{"compound": "K-Zn-Bi compound KZn2Bi2", "space_group": "I4/mmm", "method": "G₀W₀@r2SCAN", "lifetime of electrons at 2 eV by G0W0 [fs]": 14.6, "inelastic mean free path of electrons at 2 eV by G0W0 [nm]": 7.7, "inelastic mean free path of electrons at 5 eV by G0W0 [nm]": 1.8, "lifetime of holes at 2 eV by G0W0 [fs]": 3.8, "inelastic mean free path of holes at 2 eV by G0W0 [nm]": 2.0}
{"compound": "tantalum tungsten carbide TaWC2", "space_group": "P-6m2", "method": "G₀W₀@r2SCAN", "lifetime of electrons at 2 eV by G0W0 [fs]": 9.2, "inelastic mean free path of electrons at 2 eV by G0W0 [nm]": 5.3, "inelastic mean free path of electrons at 5 eV by G0W0 [nm]": 1.5, "lifetime of holes at 2 eV by G0W0 [fs]": 6.9, "inelastic mean free path of holes at 2 eV by G0W0 [nm]": 2.4}
{"compound": "CdI2-type RhTe2", "method": "G₀W₀@r2SCAN", "lifetime of electrons at 2 eV by G0W0 [fs]": 8.7, "inelastic mean free path of electrons at 2 eV by G0W0 [nm]": 6.0, "inelastic mean free path of electrons at 5 eV by G0W0 [nm]": 2.6, "lifetime of holes at 2 eV by G0W0 [fs]": 4.4, "inelastic mean free path of holes at 2 eV by G0W0 [nm]": 1.2}
{"compound": "Ti-W compound TiW3", "space_group": "Immm", "method": "G₀W₀@r2SCAN", "lifetime of electrons at 2 eV by G0W0 [fs]": 11.9, "inelastic mean free path of electrons at 2 eV by G0W0 [nm]": 7.5, "inelastic mean free path of electrons at 5 eV by G0W0 [nm]": 1.1, "lifetime of holes at 2 eV by G0W0 [fs]": 5.8, "inelastic mean free path of holes at 2 eV by G0W0 [nm]": 1.8}
{"compound": "yttrium bismuth telluride Y2BiTe", "space_group": "R-3m", "system": "start: r²SCAN", "method": "G₀W₀@r2SCAN", "lifetime of electrons at 2 eV by G0W0 [fs]": 4.1, "inelastic mean free path of electrons at 2 eV by G0W0 [nm]": 1.7, "lifetime of holes at 2 eV by G0W0 [fs]": 16.6, "inelastic mean free path of holes at 2 eV by G0W0 [nm]": 6.2, "inelastic mean free path of electrons at 5 eV by G0W0 [nm]": 1.0}
{"compound": "YTe3", "space_group": "P21/m", "method": "G₀W₀@r2SCAN", "lifetime of electrons at 2 eV by G0W0 [fs]": 6.2, "inelastic mean free path of electrons at 2 eV by G0W0 [nm]": 5.1, "inelastic mean free path of electrons at 5 eV by G0W0 [nm]": 0.6, "lifetime of holes at 2 eV by G0W0 [fs]": 1.7, "inelastic mean free path of holes at 2 eV by G0W0 [nm]": 0.6}
{"compound": "Ag-Zn compound AgZn3", "space_group": "R-3m", "method": "G₀W₀@r2SCAN", "lifetime of electrons at 2 eV by G0W0 [fs]": 11.7, "inelastic mean free path of electrons at 2 eV by G0W0 [nm]": 15.8, "inelastic mean free path of electrons at 5 eV by G0W0 [nm]": 4.6, "lifetime of holes at 2 eV by G0W0 [fs]": 13.5, "inelastic mean free path of holes at 2 eV by G0W0 [nm]": 15.9}
{"compound": "NaGa2As2", "space_group": "R-3m", "method": "G₀W₀@r2SCAN", "lifetime of electrons at 2 eV by G0W0 [fs]": 15.6, "inelastic mean free path of electrons at 2 eV by G0W0 [nm]": 8.7, "inelastic mean free path of electrons at 5 eV by G0W0 [nm]": 1.7, "lifetime of holes at 2 eV by G0W0 [fs]": 2.6, "inelastic mean free path of holes at 2 eV by G0W0 [nm]": 1.4}
{"compound": "Sn3SbTe2", "space_group": "Immm", "system": "start: r²SCAN", "method": "G₀W₀@r2SCAN", "lifetime of electrons at 2 eV by G0W0 [fs]": 17.9, "inelastic mean free path of electrons at 2 eV by G0W0 [nm]": 20.2, "lifetime of holes at 2 eV by G0W0 [fs]": 8.6, "inelastic mean free path of holes at 2 eV by G0W0 [nm]": 7.4, "inelastic mean free path of electrons at 5 eV by G0W0 [nm]": 2.7}
{"compound": "Li-Pt-Al compound LiPt2Al4", "space_group": "P4/mmm", "method": "G₀W₀@r2SCAN", "lifetime of electrons at 2 eV by G0W0 [fs]": 5.9, "inelastic mean free path of electrons at 2 eV by G0W0 [nm]": 6.7, "inelastic mean free path of electrons at 5 eV by G0W0 [nm]": 2.6, "lifetime of holes at 2 eV by G0W0 [fs]": 6.0, "inelastic mean free path of holes at 2 eV by G0W0 [nm]": 5.5}
{"compound": "Sc3TiN4", "space_group": "Cmmm", "method": "G₀W₀@r2SCAN", "lifetime of electrons at 2 eV by G0W0 [fs]": 3.3, "inelastic mean free path of electrons at 2 eV by G0W0 [nm]": 1.1, "inelastic mean free path of electrons at 5 eV by G0W0 [nm]": 0.6, "lifetime of holes at 2 eV by G0W0 [fs]": 25.7, "inelastic mean free path of holes at 2 eV by G0W0 [nm]": 12.3}
{"compound": "As3Sb4Sn", "space_group": "P-3m1", "method": "G₀W₀@r2SCAN", "lifetime of electrons at 2 eV by G0W0 [fs]": 12.3, "inelastic mean free path of electrons at 2 eV by G0W0 [nm]": 5.4, "inelastic mean free path of electrons at 5 eV by G0W0 [nm]": 1.3, "lifetime of holes at 2 eV by G0W0 [fs]": 15.8, "inelastic mean free path of holes at 2 eV by G0W0 [nm]": 9.3}